Computed values

## Ag1 Ga3 Ge4 Sr2 (space group P-4m2), neutral interstitial Ga, 30-atom supercell, elemental reference states
r2SCAN+SOC results
remark: doubtful: it includes the strain energy of another functional's geometry
defect formation energy: 1.70 eV

## Mo1 Nb1 S8 W2 (space group Pmm2), neutral vacancy on the S sublattice (site 3 of 4), 24-atom supercell, elemental reference states
SevenNet-0 (machine-learned potential) results
remark: doubtful: it includes the strain energy of another functional's geometry
defect formation energy: 2.28 eV

## Ba3 Cl1 In1 S4 (space group I4/mcm), neutral O interstitial defect, 36-atom supercell, elemental reference states
r2SCAN+D4 results
remark: doubtful: it includes the strain energy of another functional's geometry
defect formation energy: -0.89 eV

## Co8 Ni1 (space group I4/mmm), neutral vacancy on the Co sublattice (next to 10 Co and 2 Ni), Co-rich limit, 27-atom supercell
SevenNet-0 (machine-learned potential) results
defect formation energy: 0.98 eV

## Ga2 Ra1 Se6 Si1 (space group P1), neutral interstitial Se, 30-atom supercell, elemental reference states
HSE06 results
defect formation energy: 1.57 eV

## Fe1 Mn3 Si4 (space group R3), neutral Fe antisite on the Si site (next to 1 Fe, 6 Mn and 6 Si), 32-atom supercell, elemental reference states
LDA results
remark: doubtful: it includes the strain energy of another functional's geometry
defect formation energy: 1.77 eV

## Al3 Hf2 Ni1 Rh2 Ti1 (space group Amm2), neutral vacancy on the Al sublattice (4-fold site), 27-atom supercell, elemental reference states
r2SCAN+SOC results
remark: doubtful: it includes the strain energy of another functional's geometry
defect formation energy: 3.03 eV

## Hf4 Se5 Te5 Zr1 (space group P3m1), neutral vacancy on the Se sublattice (site 3 of 5), 45-atom supercell, elemental reference states
optB86b-vdW results
remark: doubtful: it includes the strain energy of another functional's geometry
defect formation energy: 3.30 eV

## V2NiAu (space group P4/mmm), neutral Ni vacancy, 32-atom cell, from the pure elements
PET-OMat-S (machine-learned potential) results
defect formation energy: 1.92 eV

## Y4Sb3Bi (space group Pm-3m), neutral Y vacancy (next to 6 Sb), 32-atom cell, from the pure elements
AM05 results
remark: doubtful: it includes the strain energy of another functional's geometry
defect formation energy: 4.73 eV

## Mg2CdZn5O8 (space group P3m1), neutral Zn-on-Mg antisite (site 1 of 2), 48-atom cell, from the pure elements
LDA results
remark: doubtful: it includes the strain energy of another functional's geometry
defect formation energy: 2.13 eV

## Bi1 Te1 U1 (space group P4/nmm), neutral Bi antisite on the U site, 24-atom supercell, elemental reference states
PBEsol results
defect formation energy: 1.21 eV

## C4 Ge7 Si1 (space group P3m1), neutral Si antisite on the Ge site (site 5 of 7), 36-atom supercell, elemental reference states
rev-vdW-DF2 results
remark: doubtful: it includes the strain energy of another functional's geometry
defect formation energy: -0.64 eV

## Hg2 Se3 Te1 Zn2 (space group R3m), neutral vacancy on the Zn sublattice (site 1 of 2), 32-atom supercell, elemental reference states
PBEsol results
remark: doubtful
defect formation energy: 2.10 eV

## Ni2 Pu1 Si2 (space group I4/mmm), neutral Pu antisite on the Ni site, 40-atom supercell, elemental reference states
PBEsol results
defect formation energy: 2.12 eV

## Hf4 N8 Nb3 Ta1 (space group Pm), neutral vacancy on the Hf sublattice (site 2 of 4), 32-atom supercell, elemental reference states
r2SCAN-L results
remark: doubtful: it includes the strain energy of another functional's geometry
defect formation energy: 3.44 eV

## YPd8Cu4 (space group C2/m), neutral Pd vacancy (14-fold site), 26-atom cell, from the pure elements
r2SCAN+D3(BJ) results
remark: doubtful: it includes the strain energy of another functional's geometry
defect formation energy: 1.73 eV

## Ca2MgCu2 (space group P-3m1), neutral H interstitial, 30-atom cell, from the pure elements
PET-OMat-S (machine-learned potential) results
defect formation energy: -0.54 eV

## ZrTa5Mo6 (space group C2/m), neutral Ta vacancy (site 3 of 3), 24-atom cell, from the pure elements
r2SCAN results
defect formation energy: 4.87 eV

## Al1 Co1 Si1 (space group P2₁/m), neutral Si antisite on the Co site, 36-atom supercell, elemental reference states
LDA results
remark: doubtful: it includes the strain energy of another functional's geometry
defect formation energy: 2.17 eV

## Ru1 Sn4 Zn1 (space group I4/mcm), neutral vacancy on the Zn sublattice, 24-atom supercell, elemental reference states
PET-MAD-S 1.6 (machine-learned potential) results
defect formation energy: -0.09 eV

## SnGe7 (space group P-4m2), neutral Sn vacancy, 32-atom cell, Ge-rich
SG4 results
remark: doubtful: it includes the strain energy of another functional's geometry
defect formation energy: 2.20 eV

## C1 Ga1 Hf3 (space group Cmcm), neutral interstitial Hf, 30-atom supercell, elemental reference states
LDA results
remark: doubtful: it includes the strain energy of another functional's geometry
defect formation energy: 4.15 eV

## cubic barium disilicide, neutral K interstitial defect, Si-rich limit, 24-atom supercell
LAK results
remark: doubtful: it includes the strain energy of another functional's geometry
defect formation energy: 5.00 eV

## MnCoGa2 (space group P4/mmm), neutral Co vacancy, 32-atom cell, from the pure elements
PBEsol results
defect formation energy: 0.50 eV

## Cr1 Ir6 Ti1 (space group P-6m2), neutral Cr antisite on the Ir site (site 1 of 2), 24-atom supercell, elemental reference states
optPBE-vdW results
remark: doubtful: it includes the strain energy of another functional's geometry
defect formation energy: 0.45 eV

## F2 H1 Li1 (space group R-3m), neutral vacancy on the Li sublattice, 32-atom supercell, elemental reference states
mBEEF results
remark: doubtful: it includes the strain energy of another functional's geometry
defect formation energy: 7.92 eV

## Bi1 Te3 Y4 (space group Cmmm), neutral Te antisite on the Bi site, 32-atom supercell, elemental reference states
PBEsol results
defect formation energy: -0.70 eV

## strontium orthogermanate (space group I4/mmm), neutral interstitial Sr, 35-atom supercell, elemental reference states
PBEsol results
defect formation energy: 4.89 eV

## As2 In5 Sb3 (space group C2/m), neutral Sb antisite on the In site (site 1 of 3), 30-atom supercell, elemental reference states
PBEsol results
defect formation energy: 0.14 eV

## ZrTi4NbN6 (space group P2/m), neutral N vacancy (site 2 of 4), 24-atom cell, from the pure elements
r2SCAN results
remark: doubtful
defect formation energy: 2.64 eV

## Al1 Mg1 Rh2 (space group P4/mmm), neutral Al antisite on the Mg site, 32-atom supercell, elemental reference states
r2SCAN results
defect formation energy: -1.49 eV